Calculated properties

Within r²SCAN, Sc6SbAs2P3 [C2/m, No. 12] is found to have a formation energy from the elements of -1.54 eV atom⁻¹.
Within r²SCAN+rVV10, C4H5EuN2O7S [P2_1/c, No. 14] is found to have a logarithmic derivative of the magnetic moment with respect to volume of 0.05 and a bulk modulus (K) of 35.2 GPa.
Within r²SCAN, the Ca-Pd-Zn compound Ca5PdZn4 [P4/mmm, No. 123] is found to have a hyperbolic bandwidth of 0.00 eV and an absorptive part ε_2 of the interband dielectric function averaged from 800 to 2500 nm of 18.
Within r²SCAN, the Er-Fe-Al compound ErFe4Al8 [I4/mmm, No. 139] is found to have a B_0 of 121 GPa.
the Ca-Sc-Zr-Bi compound Ca2ScZrBi4 [P2/m, No. 10] was studied in r²SCAN+rVV10, where its small-sphere absorption in water over the 400–700 nm range equals 15 μm²/μm³ and its small-sphere absorption in water over the 700–1350 nm range equals 7.2 μm²/μm³.
WTeBr9 [P2_1/m, No. 11] was studied in r²SCAN+U+rVV10, where its mean W spin magnetic moment including the spin polarization it induces equals 1 μB.
Hf3Fe2Pd [P4/mmm] was studied in r²SCAN (remark: metallic, and in good metals electrons carry most of the heat), where its K/μ equals 2.55, its longitudinal sound velocity equals 4.30 km s⁻¹, its S-wave velocity V_S equals 2.18 km s⁻¹, its average elastic wave velocity v_m equals 2.44 km s⁻¹, its Debye characteristic temperature equals 285 K and its lower limit of lattice thermal conductivity equals 0.74 W/m·K.
LiVO(PO4) [P-1] was studied in r²SCAN+U, where its theoretical smallest direct band-gap energy E_g,dir equals 1.63 eV.